Simulation summary

trigonal CrTaC in P3m1, -0.75% biaxial strain in the (11-20) plane / PBEsol / average volume per atom: 11 Å³/atom
ZnIn2S2TeSe in P1 / r2SCAN / electron band mass: 0.17 m_e